{"formula": "tetragonal CaTi4O9 (calcium titanium oxide)", "sg": "P4/n", "xc": "r2SCAN", "root-mean-square displacement of Ca along one axis at 298 K [Å]": 0.086, "root-mean-square displacement of Ti along one axis at 298 K [Å]": 0.075, "root-mean-square displacement of O along one axis at 298 K [Å]": 0.093}
{"formula": "hexagonal Ca3IrAl3Ge2 (calcium iridium aluminum germanide)", "sg": "P-62m", "case": "Ir-193 Moessbauer spectrometry", "xc": "r2SCAN", "Mössbauer quadrupole splitting of iridium [mm/s]": -2.38, "principal component of the electric field gradient at the iridium site [×10²¹ V/m²]": -15.4, "iridium electric field gradient (EFG) asymmetry parameter": 0.00}
{"formula": "interface between Tc3Ta and a-SiO2", "xc": "r2SCAN", "remark": "a learned potential made the glass", "unrelaxed W_sep [J m⁻²]": 1.434}
{"formula": "In0.5Ga0.5As/Al0.5625Ga0.4375P0.375Sb0.625 heterojunction, coherently strained to (001)-oriented InP", "xc": "HSE06+SOC", "remark": "the electron barrier from the first layer into the second and hole barrier from the first layer into the second missed their lab checks", "ΔE_c (Al0.5625Ga0.4375P0.375Sb0.625 relative to In0.5Ga0.5As) [eV]": 0.941}
{"formula": "cubic Ti7VN8 (titanium vanadium nitride)", "sg": "Fm-3m", "case": "neutral v_V defect, vanadium-rich environment", "xc": "r2SCAN", "formation energy of the unrelaxed defect [eV]": 2.53}
{"formula": "tetragonal intermetallic Sc5Ni2Ir", "sg": "I4/mcm", "xc": "r2SCAN", "Ir quadrupolar coupling constant C_Q (absolute value) [MHz]": 304, "highest pure quadrupole resonance frequency of iridium [MHz]": 152}
{"formula": "GaTe/PbI2 bilayer", "xc": "r2SCAN+rVV10 with HSE06 band edges", "ΔE_c (GaTe relative to PbI2) [eV]": 0.802}
{"formula": "orthorhombic intermetallic Ba3Cu", "sg": "Cmcm", "xc": "r2SCAN+rVV10", "net magnetization [μB per atom]": 0.00}